{"formula": "amorphous InZnO_x (In/Zn = 1/2)", "case": "Zn atom (bonded to 4 O at 1.87 to 2.09 Å), undefected host, quenched structure no. 4", "xc": "r2SCAN meta-GGA", "remark": "such values missed their lab check; a learned potential made the glass", "quadrupole coupling C_Q of ⁶⁷Zn [MHz]": -23.0, "field-gradient asymmetry η": 0.88}
{"formula": "amorphous GaZnO_x (Ga/Zn = 1/1)", "case": "Zn atom (bonded to 4 O at 1.97 to 2.20 Å), undefected host, quenched structure no. 7", "xc": "r2SCAN meta-GGA", "remark": "such values missed their lab check; a learned potential made the glass", "quadrupole coupling C_Q of ⁶⁷Zn [MHz]": 36.1, "field-gradient asymmetry η": 0.26}
{"formula": "amorphous GaZnO_x (Ga/Zn = 1/2)", "case": "Zn atom (bonded to 5 O; to 4 O without the defect; 2.38 Å from the defect) at interstitial H (charge -1; as a hydroxyl; nearest metals Zn at 2.2 Å, Zn at 2.4 Å, Zn at 2.4 Å, Zn at 2.4 Å and Zn at 2.7 Å)", "xc": "r2SCAN meta-GGA", "remark": "such values missed their lab check; a learned potential made the glass; metals trap two of the electrons, and in HSE06 such forms are almost never as stable as charge +1; includes a lasting rearrangement of the glass", "quadrupole coupling C_Q of ⁶⁷Zn [MHz]": 15.2, "field-gradient asymmetry η": 0.33}
{"formula": "amorphous GaZnO_x (Ga/Zn = 1/5)", "case": "Zn atom (bonded to 5 O at 2.01 to 2.11 Å), undefected host, quenched structure no. 3", "xc": "r2SCAN meta-GGA", "remark": "such values missed their lab check; a learned potential made the glass", "quadrupole coupling C_Q of ⁶⁷Zn [MHz]": 13.7, "field-gradient asymmetry η": 0.56}
{"formula": "amorphous InZnO_x (In/Zn = 1/5)", "case": "Zn atom (with a share of the trapped electrons; neighbours O at 2.01, 2.01 and 2.04 Å; nearest metal Zn at 2.60 Å; 1.99 Å from the defect) at an O vacancy (charge 0; the missing O was bonded to 1 In and 3 Zn; nearest metals Zn at 1.7 Å, Zn at 1.9 Å, Zn at 2.0 Å, In at 2.6 Å and Zn at 3.1 Å)", "xc": "HSE06 on r2SCAN geometries", "remark": "such values missed their lab check; a learned potential made the glass; it may ionize in a larger cell", "quadrupole coupling C_Q of ⁶⁷Zn [MHz]": 12.6, "field-gradient asymmetry η": 0.35}